Calculated properties

Formula	System	Functional	Shortest Pb–Si distance around Pb (×4) [angstrom]	Pb–Si bond-stretching force constant (4 nearest Si neighbours) [eV/Å²]
zinc-blende carborundum	Pb dopant on a C site (PbC), charge +3, 3 unpaired electrons	r²SCAN	2.41	12.0